Formula	Space group	Case	Theory	Remark	Result
monoclinic HfO2	P21/c	Al on Hf's site next to N on O's site, charge +1, spin 1/2, on the O site with 3 Hf at a mean 2.08 Å, about C1 symmetry, nucleus: O with 1 N at 1.37 Å and 2 Hf at 2.06 to 2.18 Å, 1.37 Å from the atom with the most spin	PBEsol on HSE06 geometries	this charge is never the stable one	isotropic part of the ¹⁷O hyperfine tensor -7.17 MHz; axial component of the ¹⁷O hyperfine tensor, (A∥ − A_iso)/2 -31.0 MHz; quadrupolar coupling constant χ of oxygen-17 -9.99 MHz; spin-up minus spin-down electron count in the atom's Voronoi cell 0.182 electrons
alpha-quartz SiO2	P3221, no. 154	gallium–nitrogen defect pair (GaSi–NO), charge -1, spin 1/2, about C1 symmetry, nucleus: O with 1 Si at 1.58 Å and 1 Ga at 1.81 Å, 2.98 Å from the atom with the most spin	HSE06	-	isotropic part of the ¹⁷O hyperfine tensor -0.59 MHz; axial component of the ¹⁷O hyperfine tensor, (A∥ − A_iso)/2 -1.35 MHz; quadrupolar coupling constant χ of oxygen-17 -4.41 MHz; EFG asymmetry parameter η 0.48; spin-up minus spin-down electron count in the atom's Voronoi cell 0.005 electrons; p-projected spin magnetization within the atom's PAW sphere 0.005 electrons
α-Al2O3	-	vacancy–hydrogen defect pair (V_Al–H_i), charge 0, spin 1, about C1 symmetry, nucleus: O with 3 Al at 1.87 to 1.99 Å, with the most spin	DD-PBE0 on HSE06 geometries	the ground state is unsure	isotropic part of the ¹⁷O hyperfine tensor -29.7 MHz; axial component of the ¹⁷O hyperfine tensor, (A∥ − A_iso)/2 -64.8 MHz; quadrupolar coupling constant χ of oxygen-17 -13.9 MHz; spin-up minus spin-down electron count in the atom's Voronoi cell 0.842 electrons